DFT results

* OsTcI4Cl2 in C2/m: r2SCAN+rVV10 density 5.87 g/cm³, energy above competing phases 118 meV/atom, cohesive energy 3.23 eV/atom
* HgYCsS3 in Cmcm, No. 63: r2SCAN+rVV10 formation energy -1.53 eV per atom
* B2 PdAl in Pm-3m, (111) surface: r2SCAN surface energy 1.56 J/m²
* Ga2Be3B2S9 in P1, No. 1: HSE06 calculated band gap 3.55 eV
* CuRbBr3 in Pbcn, No. 60: r2SCAN formation energy -1.06 eV per atom
* Sn3Pd5 in Pbam, No. 55: PBE net magnetic moment 0.00 μB per atom
* Ta2Se in P4/nmm, No. 129: rev-vdW-DF2 formation energy -0.46 eV per atom
* ZrOs2Si in Fm-3m, No. 225: r2SCAN net magnetic moment 0.00 μB per atom
* VSiN2 in R-3m, No. 166: r2SCAN bulk modulus 268 GPa
* Lu2PbF8 in P-1, No. 2: HSE06 calculated band gap 6.64 eV
* TaCuK2S4 in C2, No. 5: an optimally tuned hybrid (PBE-based, with a spin-orbit correction) calculated excess of the least direct gap over the band gap, by the optimally tuned hybrid 0.18 eV
* SnPt2Zr2 in P42/mnm, No. 136: r2SCAN bulk modulus 163 GPa
* Al6NiTb2 in I4/mmm, No. 139: r2SCAN shear modulus 60 GPa, Young's modulus 145 GPa
* PtK2S2 in Immm, No. 71: HSE06 net magnetic moment 0.00 μB per atom
* InFeBa2O5 in Imma, No. 74: r2SCAN+U calculated least direct gap 2.32 eV
* AuCuSr2As2 in Pmmn, No. 59: r2SCAN+rVV10 net magnetic moment 0.00 μB per atom
* CuRb3F5 in Immm, No. 71: r2SCAN (remark: the magnetic order is undecided) net magnetic moment 0.11 μB per atom
* ZrH7B in P-43m, No. 215: r2SCAN+D4 volume 7.3 Å³ per atom
* Rb2GeH6 in Fm-3m, No. 225: r2SCAN density 3.01 g/cm³, cohesive energy 2.25 eV/atom
* V2BeO6 in P-1, No. 2: r2SCAN+U formation energy -2.45 eV per atom
* WLu2O6 in Fddd, No. 70: r2SCAN shear modulus 43 GPa, Young's modulus 118 GPa
* Pd3MnO4 in P-43n, No. 218: r2SCAN+U largest atomic moment 4.21 μB, magnetisation 0.00 T, size of the spin polarisation at Fermi level 0.0 %, lead of parallel spins over the best other order -17 meV per magnetic atom
* Mg2NbN3 in C2/m, compare: structure: RPBE against the same structure energy in RPBE above the lower structure in its try's report 50 meV per atom
* V5S4 in I4/m, No. 87: PBE bulk modulus 135 GPa
* InZn2LiSe4 in Pmn21, No. 31: the Wannier-Mott model (on r2SCAN's masses and permittivity) calculated binding energy of the exciton that the optical gap counts 0.05 eV
* W3CoB3 in Cmcm: PBE density 14.70 g/cm³, energy above competing phases -11 meV/atom, cohesive energy 7.44 eV/atom, states at Fermi level 0.41 per eV per atom
* LuLaSe3 in Cmcm, No. 63: r2SCANh net magnetic moment 0.00 μB per atom
* VTaC2 in I41/amd, No. 141: r2SCAN volume 10.2 Å³ per atom
* HgP2 in P63mc: optB86b-vdW volume 23.0 Å³ per atom
* NdBaB8 in Cmmm, No. 65: PBE shear modulus 131 GPa, Young's modulus 304 GPa
* MnO(OH) in Pnma: r2SCAN+rVV10 shear modulus 59 GPa, Young's modulus 148 GPa
* MgCs3Cl5 in I4/mcm, No. 140: HSE06 calculated least direct gap 5.99 eV